Calculated properties

| compound | space group | functional | remark | mixing enthalpy with respect to I-4m2 BeCN₂ and I-4m2 MgCN₂ [meV/atom] |
|---|---|---|---|---|
| MgBe3C4N8 | I222 | hybrid DFT (HSE06) | doubtful: it includes the strain energy of another functional's geometry | -4.771 |